First-principles data

The (010) facet of NbVO5 in Cm, no. 8 (7.5 Å slab) was studied in DFT-LDA (remark: doubtful: it includes the strain energy of another functional's geometry), where its surface energy equals 0.61 J/m2. The (001) surface of Mg2ZnSi2 in P2/c (6.7 Å film) was studied in r2SCAN meta-GGA, where its surface energy equals 0.84 J/m2. The (100) surface of Ge3Si2C in Imm2 (5.4 Å film) was studied in DFT (PBEsol), where its mean distance to the nearest neighbour equals 2.139 Å, its distance between the film's outermost nuclei equals 4.771 Å and its shortest distance between two atoms equals 1.459 Å. cubic boron nitride was studied in DFT (PBE), where its mean electronic relative permittivity equals 4.547. Experiment gives BN (F-43m) an electronic permittivity of 4.46 (zincblende, 300 K). Within MACE-MPA-0 (machine-learned potential), a neutral vacancy on the Mg sublattice (VMg) in MgZnSi2O6 in R3, no. 146 (supercell size: 40 atoms, reference: pure elements) is found to have a formation energy of 6.66 eV. LuTiB4 in Immm was studied in DFT (PBEsol), where its density of states within about 0.4 eV of the Fermi level equals 0.226 states/eV per atom, its Drude plasma energy (mean over directions) equals 5.134 eV, its resistivity times mean free path, ρλ (mean over directions) equals 12.24 10⁻¹⁶ Ω m² and its energy of mixing from LuB2 and TiB2 in the P6/mmm structure equals 61.27 meV/atom. Within DFT (PBE), the (10-10) facet of Pb6S5Se in P-3m1, no. 164 (7.4 Å slab) is found to have a mean distance to the nearest neighbour of 2.748 Å, a distance between the film's outermost nuclei of 6.297 Å and a shortest distance between two atoms of 2.715 Å. A Nb atom occupying a Mo lattice site (NbMo) in WMoS2Se2 in P-6m2, no. 187 (substituted fraction x = 1/4) was studied in r2SCAN+rVV10 (remark: doubtful: it includes the strain energy of another functional's geometry), where its substitution energy equals -0.81 eV. A thin (001)-oriented layer of aluminium arsenide (~8 Å thick, outermost Al replaced by Sb) was studied in DFT (PBE), where its theoretical band gap equals 0.00 eV. Within DFT (PBEsol), the (010) surface of GeSi4C in Imm2 (5.4 Å film) is found to have a surface energy of 1.24 J/m2. An Ir atom occupying a Ta lattice site (IrTa) in lutetium orthotantalate in P2/c, no. 13 (substituted fraction x = 1/4) was studied in DFT (PBE), where its net spin moment of the cell equals 2 μB. Within DFT (PBE), Hf3CoPd2Ge3 in Amm2, no. 38 is found to have a formation energy of -0.72 eV/atom. A Bi atom occupying a Ge lattice site (BiGe) (9-fold site) in tetragonal Nb5Ge3 (8.33% Bi doping) was studied in r2SCAN meta-GGA, where its density of states within about 0.4 eV of the Fermi level equals 0.441 states/eV per atom. A neutral vacancy on the Nb sublattice (VNb) in NbMoSSe3 in P3m1, no. 156 (supercell of 24 atoms) was studied in PBE+D3(BJ) (remark: doubtful: the average over energy may be far from the value at the Fermi level itself, and can even change the other way), where its density of states within about 0.4 eV of the Fermi level equals 0.313 states/eV per atom. Within DFT (PBEsol), HgIn in R-3m, no. 166 (at a (0001) biaxial strain of +2.4%) is found to have a density of states within about 0.4 eV of the Fermi level of 0.426 states/eV per atom. pyrochlore indium pyrosilicate was studied in DFT-LDA (remark: doubtful: it includes the strain energy of another functional's geometry), where its formation energy equals -2.59 eV/atom. Within SevenNet-0 (machine-learned potential), the (010) surface of TiVSi4 in Amm2 (3.5 Å film) is found to have a surface energy of 1.77 J/m2. Within DFT (PBE), MgZnSiGeO6 in R3 (remark: doubtful) is found to have a hole mass (harmonic mean over directions) of 2.670 m_e. Within DFT (PBE), Pd4AuAgSn4 in Pm, no. 6 (remark: doubtful: it includes the strain energy of another functional's geometry) is found to have a formation energy of -0.36 eV/atom. Within r2SCAN meta-GGA, a P atom occupying a S lattice site (PS) (site 6 of 9) in monoclinic tantalum trisulphide (substituted fraction x = 1/36) (remark: doubtful: it includes the strain energy of another functional's geometry) is found to have a substitution energy of 1.14 eV. Within revPBE, CaMg2Ni3H9 in P-3m1, no. 164 is found to have a volume of 8.1 Å³/atom. The (11-20) facet of MoSiC2 in P63mc, no. 186 (7.7 Å slab) was studied in DFT (PBEsol), where its mean distance to the nearest neighbour equals 1.888 Å, its distance between the film's outermost nuclei equals 6.538 Å and its shortest distance between two atoms equals 1.799 Å. The (0001) surface of 4H-Ge in P63/mmc (20.0 Å film, hydrogen-capped) was studied in HSEsol, where its electron affinity equals 4.08 eV. Zn4S2SeTe in Pm, no. 6 was studied in DFT (PBEsol), where its theoretical band gap equals 0.64 eV.